Computed values

a-HfO2 (6.7 OH/nm²), inhibitor layer of benzoic acid (bound by PhCOOH + OH* → C7H5O2* + H2O), 1.19 nm² supercell by optB88-vdW//r2SCAN+rVV10 (remark: r2SCAN+rVV10 missed its lab check on layers' densities and losses; one patch of a glass that a learned potential made) → saturation coverage, until sites run out or further molecules gain over 1.0 eV less than the first 5.0 molecules per nm²
pristine (100) surface of TiN, inhibitor layer of acetone (bound by acetone → C3H5O* + ½ H2), 1.78 nm² supercell by RPBE//r2SCAN+rVV10 (remark: r2SCAN+rVV10 missed its lab check on layers' densities and losses) → saturation coverage, until sites run out or further molecules gain over 0.5 eV less than the first 3.4 molecules per nm²